Simulation summary

HCOOH* → CHOH* + O* on Mo(110) precovered with 6.2 O/nm² (cell cross-section 1.12 nm^2) was studied in harmonic transition-state theory on optB88-vdW//rev-vdW-DF2 (remark: the same calculation in rev-vdW-DF2 missed its lab check on clean surfaces' barriers; the barrier may be too high, as the path starts above the reactants' lowest state), where its log10 of the forward rate constant in s⁻¹ (200 °C) equals 8.8, its log10 of the forward rate constant in s⁻¹ (300 °C) equals 9.6 and its log10 of the forward rate constant in s⁻¹ (400 °C) equals 10.1. a free-standing (001) film of 6 cation layers cut from anatase (I41/amd) TiO2 (2×2 cell, with 6 HF taken up on each face per 57 Å² cell) was studied in r2SCAN+rVV10 (remark: not checked against measurements), where its surface stress along the cell's 7.55 Å edge (positive if tensile) equals 1.28 N/m and its surface stress perpendicular to the cell's 7.55 Å edge (positive if tensile) equals -0.34 N/m. Within RPBE//r2SCAN+rVV10, the ligand transfer F* + SnCl4 → Cl* + SnFCl3, which hands Cl to a top Zr atom (originally bonded to 6 F) on ZrF4 (β polymorph), (-111) surface (1.80 nm^2 surface supercell) (remark: r2SCAN+rVV10 missed its lab check on barriers; a lower path may exist; the saddle may be that of another motion) is found to have an activation barrier (from the adsorbed state) of 0.82 eV, a transition-state energy (relative to the separated reactants) of 1.15 eV, a reverse barrier (from the adsorbed products) of -0.32 eV and an overall barrier (largest rise from any state to a later one, desorption included) of 1.47 eV. Within HSE06 (partly with r2SCAN force constants) + T-matrix and Boltzmann transport, an interstitial Al atom in wurtzite GaN (q = +1, defect density 1×10²⁰ cm⁻³, RTA at 300 K, without phonon-carrier scattering) (remark: the same calculation in r2SCAN missed its lab check on dopants that give free carriers; the defect's scattering is probably a little low; rough, as an atom is too loosely held to be harmonic) is found to have a phonon frequency (below which 50% of the heat is carried) of 2.5 THz and a phonon mean free path (below which 50% of the heat is carried) of 350 nm. A C atom (bonded to 3 H and C; one of 2 alike) of intact adsorbed SiH3(NEt2) on non-crystalline HfO2 carrying 6.7 OH per nm² of surface (θ = 0.84 nm⁻²) was studied in PBEsol ΔSCF on r2SCAN+rVV10 geometries (remark: its lab check passed, but had no case like this; one small patch, and a learned potential made the glass), where its core-level C 1s binding energy (from the vacuum level of the adsorbate-free surface, calibrated to one measured line) equals 289.37 eV. Within r2SCAN meta-GGA, V_C + H near the SiO2/4H-SiC interface (polar faces) (at a depth of 3.8 Å in 4H-SiC, measured from interface 1 between its Si face (0001) and SiO2) (remark: one site in one model; the same calculation in HSE06 missed its lab check) is found to have a transition level above valence band of 4H-SiC (+3/+1) of 0.22 eV and a transition level above valence band of 4H-SiC (+1/0) of 1.51 eV. A Ru atom (in C7H9O3Ru; bonded to 3 C, and to 2 O of the surface) of the adsorbed product of the step O-Ru(EtCp)* + O3 → O-Ru(EtCpO3)* (earlier: Ru(EtCp)(dmpd) binds at O-H and loses dmpd as Hdmpd; dmpd = 2,4-dimethylpentadienyl) on (101)-oriented α-cristobalite SiO2 with a single-silanol surface concentration of 4.9 × 10¹⁴ cm⁻² (θ = 0.61 nm⁻²) was studied in r2SCAN ΔSCF on r2SCAN+rVV10 geometries (remark: its lab check passed, but had no case like this; its calibration, in a metal, may not carry over; the product may have lower forms; about the mean of a spin-split line; less sure for a transition metal in a compound), where its core-level Ru 3d5/2 binding energy (from the vacuum level of the adsorbate-free surface, calibrated to one measured line) equals 286.81 eV. the reaction Al(EtCp)Cl2* → Al(EtCp)Cl* + Cl* on Al-terminated NiAl(100) was studied in harmonic transition-state theory on r2SCAN+rVV10//rev-vdW-DF2 (remark: the same calculation in rev-vdW-DF2 missed its lab check on barriers), where its log10 of the reaction probability per collision from the gas (300 °C) equals 0.0.